Simulation summary

When a complex of an interstitial H atom and Ti on the Hf site (H_i–Ti_Hf) in HfZrO4 (Pc, no. 7) (polar orthorhombic phase, Hf and Zr in alternate (001) planes, charge -2, spin 1/2, about C1 symmetry, nucleus: Ti with 7 O at 2.05 to 2.51 Å, part of the defect and with the most spin) is calculated with r²SCAN on HSE06 geometries (remark: transition-metal guests' couplings missed their lab check; the orbital term is left out, and may be large; in a test radical the isotropic part was over 25% off the all-electron value), the ⁴⁷Ti anisotropic hyperfine coupling b (A∥ = a + 2b) is 16.1 MHz.